Simulation summary

cubic diamond (C), vacancy-hydrogen pair (V_C–Hᵢ), charge 0, spin 3/2, about C3v symmetry, nucleus: C with 4 C at 1.49 to 1.55 Å, 1.49 Å from the atom with the most spin, mean of 6 alike; PBEsol on HSE06 geometries (remark: a state with opposed spins is lower; not HSE06's ground state); ¹³C Fermi contact term a: -5.18 MHz; dipolar ¹³C hyperfine coupling constant T (A∥ = a_iso + 2T): 0.82 MHz; integrated spin magnetization in the atom's Voronoi volume: 0.011 electrons
3C-SiC (space group F-43m), O on C's site, 3C polytype, charge +1, spin 1/2, about Td symmetry, nucleus: C with 4 Si at 1.89 Å, 5.53 Å from the atom with the most spin, mean of 8 alike; r²SCAN on HSE06 geometries (remark: the cell is far too small for this state; in a test radical the isotropic part was over 25% off the all-electron value); ¹³C Fermi contact term a: 13.6 MHz; dipolar ¹³C hyperfine coupling constant T (A∥ = a_iso + 2T): 0.01 MHz